Simulation summary

With r2SCAN+U, we obtain for Ti$_8$MgO$_{16}$ (P1) an elastic stiffness C44 of 64.9 GPa, an elastic stiffness C55 of 65.1 GPa, an elastic stiffness C66 of 64.3 GPa, an elastic stiffness C14 of -9.8 GPa, an elastic stiffness C15 of 10.0 GPa and an elastic stiffness C16 of -1.8 GPa.
With r²SCAN, we obtain for Ni$_4$TiP$_2$ (P4$_2$/mnm) a N_3d(E$_F$) of Ti in states/(eV·Ti atom) of 1.53, a N_3d(E$_F$) of Ni in states/(eV·Ni atom) of 0.70 and a N_3p(E$_F$) of P in states/(eV·P atom) of 0.24.
Calculations on SnBaBr$_6$ (C2/m) with r2SCAN+rVV10 yield a mean atomic volume of 32.8 Å^3/atom.
With HSE06, we obtain for K$_2$Ga$_2$O$_7$B$_2$ (P321) a calculated bandgap energy of 5.71 eV.
With r²SCAN, we obtain for CoFe$_2$ (P2$_1$/m) an intraband plasma frequency of 6.50 eV, a Fermi velocity v$_F$ (rms) of 7.17 ×10⁵ m/s, a ρλ of 9.97 ×10⁻¹⁶ Ω m², a min. plasma freq. of 6.33 eV, a largest principal plasma frequency of 6.63 eV and a ρ$_{0λ}$ along the best axis of 9.17 ×10⁻¹⁶ Ω m².
Calculations on V4Rh5Cu (P4/mmm) with r²SCAN yield a net magnetization of 0.00 Bohr magnetons per atom.
With r2SCAN+rVV10, we obtain for MgAgKCl$_6$ (C2) a calculated bandgap energy of 0.55 eV.
With r²SCAN, we obtain for SnIrSc (P$\bar{6}$2m) a 400–700 nm absorption cross section per volume of a sphere in water in the small-particle limit of 9.6 μm²/μm³ and a 700–1350 nm absorption cross section per volume of a sphere in water in the small-particle limit of 6.2 μm²/μm³.
With r²SCAN, we obtain for TiV4Mn (C2/m) an intraband plasma frequency of 3.14 eV, a Fermi velocity v$_F$ (rms) of 2.29 ×10⁵ m/s, a ρλ of 12.9 ×10⁻¹⁶ Ω m², a min. plasma freq. of 2.80 eV, a largest principal plasma frequency of 3.51 eV and a ρ$_{0λ}$ along the best axis of 11.2 ×10⁻¹⁶ Ω m².
Calculations on Sn$_2$TlBr$_5$ (I4/mcm) with r2SCAN with spin–orbit coupling yield a spin splitting of the valence band of 0.00 meV, a valence-band spin-splitting constant of 0.00 eV Å, a spin splitting of the conduction band of 0.00 meV and a conduction-band spin-splitting coefficient α of 0.00 eV Å.
Calculations on Eu$_4$KS$_5$ (C2/m) with HSE06 yield a calculated bandgap energy of 0.00 eV.
Calculations on MnIn2Se3S (P1) with HSE06 yield a calculated min. direct gap of 2.11 eV.